DFT results

compound, symmetry, functional, G-modulus [GPa], elastic modulus [GPa]
Ti4W2O, "Fd-3m, cubic", r²SCAN, 63, 169
TiVW2, "Fm-3m, cubic", r²SCAN, 56, 154
MnSc3N4, Pm-3m, r²SCAN, 159, 380
PrHS, "P6_3/mmc, hexagonal", r²SCAN, 62, 150
SrAg2F8, I422, r²SCAN, 11, 30
Ba2PbTiO6, "Fm-3m, cubic", r²SCAN, 90, 225
Zr6Re6AlSi5, "P-62m, hexagonal", GGA-PBEsol, 128, 322
SrCdSbF, "P4/nmm, tetragonal", r²SCAN+rVV10, 24, 63
Mo2Be3B2, "C2/m, monoclinic", r²SCAN, 172, 410
TmNi2RuBe2, Cmmm, DFT-LDA, 87, 223
YZr4N2, "R-3m, rhombohedral", r²SCAN, 67, 172